{"compound": "S1 Sn1 Te1", "space_group": "C2/m, No. 12", "system": "+1.6% biaxial strain parallel to (100), zero out-of-plane strain", "method": "SCAN+rVV10", "density of states N(E) averaged over approximately E_F ± 0.2 eV [states/eV per atom]": 0.168}
{"compound": "C3 Ta1 Ti2", "space_group": "P-3m1, No. 164", "method": "HSE", "density of states N(E) averaged over approximately E_F ± 0.2 eV [states/eV per atom]": 0.194}
{"compound": "Re3 S2 Se1 Te3", "space_group": "Cm, No. 8", "system": "pressurized to 6 GPa", "method": "rVV10", "density of states N(E) averaged over approximately E_F ± 0.2 eV [states/eV per atom]": 0.461}
{"compound": "Cr5 Ga2 Zr1", "space_group": "P-4m2, No. 115", "method": "GGA-PBEsol", "density of states N(E) averaged over approximately E_F ± 0.2 eV [states/eV per atom]": 0.896, "G_H [GPa]": 92.86, "Young's modulus (Voigt–Reuss–Hill average) [GPa]": 237.9, "stiffness matrix element C11 [GPa]": 335.8, "stiffness matrix element C12 [GPa]": 77.93, "stiffness matrix element C13 [GPa]": 116.0}